First-principles data

| compound | space group | system | functional | formation energy for E_F in the middle of the band gap [eV] |
|---|---|---|---|---|
| tellurium (Te) | R-3, No. 148 | monovacancy (V_Te), in the growth that favours it most | r2SCAN+rVV10 with HSE06 band edges | 0.59 |